Crystal & Case & Functional & Remark & log10(net TOF / s⁻¹) at 250 °C, without competing reactions & log10(net TOF / s⁻¹) at 400 °C, without competing reactions & log10(net TOF / s⁻¹) at 550 °C, without competing reactions \\
\hline
amorphous SiO$_2$ with 4.1 OH per 100 Å² of surface & reaction O-H* + MoO2Cl2 → O-MoO2Cl* + HCl at a full inhibitor layer of pinacolborane (bound by HBpin + H* → BC6H12O2* + H2; 2.8 per nm²), 1.45 nm² periodic slab, gas held at 10 Pa & transition-state theory on HSE06-D3(BJ)//r2SCAN+rVV10 & not checked against measurements; one patch of a glass that a learned potential made; the reference layer relaxed to a lower form; the slab has a lower form; with estimated vibrations & -13.0 & -10.2 & -8.3 \\